With DFT-r2SCAN, we obtain for TiPd2Cu4 (C2/m, monoclinic) a mean bond length between the Cu site and its 12 nearest neighbours of 2.650 Å.
With DFT-r2SCAN, we obtain for Ag3Cu5 (Cm, monoclinic) a mean bond length between the Cu site and its 12 nearest neighbours of 2.661 Å.
With DFT-PBEsol, we obtain for Co3CuAl2 (Cm) a mean bond length between the Cu site and its 12 nearest neighbours of 2.597 Å.
Calculations on Fe2PtCu2Ni2 (C2/m, monoclinic) with DFT-PBEsol yield a mean bond length between the Cu site and its 12 nearest neighbours of 2.548 Å.
Calculations on CuNi3Sn3 (Cm, monoclinic) with DFT-r2SCAN yield a mean bond length between the Cu site and its 12 nearest neighbours of 2.907 Å.
With DFT-r2SCAN, we obtain for Cu3In2Sn3 (R-3m, rhombohedral) (keeping the Ag3In2Sn3 lattice) a mean bond length between the Cu site and its 12 nearest neighbours of 3.232 Å.